DFT results

Compound	Symmetry	System	Method	Remark	Result
ethylcyclopentadienyl (EtCp) adlayer on Ni(111)	-	1.32 nm² surface supercell	rev-vdW-DF2	not checked against measurements	E$_{form}$ per adsorbate (mean, 0.8 nm⁻², reference states CH$_{4}$(g), H$_{2}$(g)) 5.16 eV; E$_{form}$ per adsorbate (mean, 1.5 nm⁻², reference states CH$_{4}$(g), H$_{2}$(g)) 5.24 eV; E$_{form}$ per adsorbate (mean, 2.3 nm⁻², reference states CH$_{4}$(g), H$_{2}$(g)) 5.30 eV; E$_{form}$ per adsorbate (mean, 3.0 nm⁻², reference states CH$_{4}$(g), H$_{2}$(g)) 5.52 eV
Mo(NH)Cl$_{4}$* → MoNCl$_{4}$* + H* on the Mo/N-terminated β-Mo$_{2}$N(001) surface	-	-	harmonic transition-state theory on r2SCAN+rVV10//rev-vdW-DF2	the same calculation in rev-vdW-DF2 missed its lab check on barriers; only an estimate, as no saddle converged; further bonds break past the saddle	200 °C forward rate constant, log10(k/s⁻¹) -3.1; 300 °C forward rate constant, log10(k/s⁻¹) 0.0; 400 °C forward rate constant, log10(k/s⁻¹) 2.1; lg(k$_{rev}$/s⁻¹) at 300 °C, site-normalised, unit coverages 0.9
NiSi(111) surface reaction SiCl$_{3}$N(C(CH$_{3}$)(NCH(CH$_{3}$)$_{2}$))(CH(CH$_{3}$)$_{2}$) → SiCl$_{2}$N(C(CH$_{3}$)(NCH(CH$_{3}$)$_{2}$))(CH(CH$_{3}$)$_{2}$) + Cl (Ni/Si termination, all species adsorbed)	-	-	RPBE//rev-vdW-DF2	-	E$_{TS}$ − E(gas-phase reactant) 2.08 eV
gas-phase reaction Ti(OMe)3(OiPr) → Ti(OMe)3 + OiPr	-	-	a collision-limit estimate on CCSD(T)//PBE0-D3(BJ)	not checked against measurements	log₁₀ of the upper-bound high-pressure-limit rate coefficient in s⁻¹ at 200 °C -24.3; log₁₀ of the upper-bound high-pressure-limit rate coefficient in s⁻¹ at 300 °C -16.3; log₁₀ of the upper-bound high-pressure-limit rate coefficient in s⁻¹ at 400 °C -10.7
polar orthorhombic (Pca21) ZrO2 with Ge on 6.25% of the cation sites and uncompensated vacancies on 3.12% of the O sites	-	stress-free, one quasi-random Zr30Ge2O62 cell, single domain, axis 1 the long one and 3 along the polarization as counted from fluorite	PBEsol	not checked against measurements	elastic stiffness constant C$_{11}$ 304 GPa; elastic stiffness constant C$_{22}$ 314 GPa; elastic stiffness constant C$_{33}$ 297 GPa; elastic stiffness constant C$_{23}$ 96 GPa; elastic stiffness constant C$_{13}$ 79 GPa; elastic stiffness constant C$_{12}$ 106 GPa
substitutional Zn impurity at a lattice site 4.2 Å beneath the (0001) surface of Ru	-	-	rev-vdW-DF2	-	h_Zn above the clean-surface top atomic plane -4.21 Å; Δr(Zn) relative to the lattice site 0.02 Å; nearest-neighbor Zn–Ru distance 2.67 Å; Bader effective charge of Zn 0.26 e; maximum displacement of the host atoms 0.04 Å
dititanium nitride	No. 136	vacancy-mediated migration of Si, Ti-site substitutional–vacancy pair, vacancy also on the Ti site	PBEsol on r2SCAN geometries	the same calculation in r2SCAN missed its lab check	Q at fixed vacancy concentration 1.76 eV
clean GaAs(110)	-	reaction Be (adatom) + Ga (top layer) → Be (top layer) + Ga (adatom) (an adatom's exchange into the top layer), 1.35 nm² cell	transition-state theory on RPBE//r2SCAN+rVV10	not checked against measurements	common logarithm of the reaction rate constant over the barrier (s⁻¹) at T = 400 °C 11.2; common logarithm of the reaction rate constant over the barrier (s⁻¹) at T = 550 °C 11.5; common logarithm of the reaction rate constant over the barrier (s⁻¹) at T = 700 °C 11.7